Simulation summary

compound	case	method	remark	mean length of the stretching bonds [Å]	Cartesian force constant between the bond's two atoms (along the bond) [eV/Å²]	share of the named motion in the band [%]
α-cristobalite SiO2(101) with 4.9 single silanols per nm²	band of the Si-O stretch of OH bonded to Si (mixed with the bend of OH bonded to Si; motion of the slab's own bonds; the lower in wavenumber of 2 such; one mode per cell) at the reacting site after the step O-SiMe3* + SiH2Cl2 → O-SiH2Cl* + SiMe3Cl (earlier: SiMe3(NMe2) binds at O-H and loses NMe2 as HNMe2), 1.6 nm² cell	r2SCAN+rVV10	the product may have lower forms	1.628	26.5	39